DFT results

Within DFT-r2SCAN, zinc blende Al0.67Sc0.33N doped with 2.08% B on the cation sites (zero external stress, random alloy modelled by one Al31Sc16BN48 SQS) (remark: not checked against measurements) is found to have a lattice constant a of 4.522 angstrom.

Within r2SCAN+rVV10, a hexagonal wurtzite AlN(0001) slab between the Hf-terminated (111) surfaces of two HfN electrodes shorted together (8 cation planes thick, rock-salt HfN strained to fit the film, abrupt single-domain model, at the interface that the polarization points toward) (remark: not checked against measurements) is found to have an areal number density of film Al to electrode Hf contacts of 36.0 per nm², a closest Al(film)···Hf(electrode) contact of 3.00 angstrom and a mean interfacial bond length between film Al and electrode Hf of 3.00 angstrom.